Crystal & Symmetry & Theory & Remark & Highest Γ-point phonon frequency [1/cm] \\
\hline
Al2NP & P3m1 & PET-OMat-S (machine-learned potential) & without LO-TO splitting & 628 \\
Ba2PtZn & Amm2, orthorhombic & DFT (PBEsol) & without LO-TO splitting & 168 \\